Q: What does r²SCAN give for the (110) surface plane of LaNbO$_3$ (Pnma) (remark: perhaps lowered by a distortion)?
A: The specific surface energy is 1.02 J/m2.

Task: estimate the r²SCAN result for the (111) surface plane of ordered Ge$_{0.125}$Si$_{0.875}$ (P$\bar{4}$3m) (remark: may be polar).
Answer: specific surface energy 1.62 J/m2